Within r2SCAN, Bi substituting for Se (site 2 of 2) in Cu2CdSnSSe3 (Cm) (1 in 12) is found to have a substitution energy E_sub of 1.97 eV.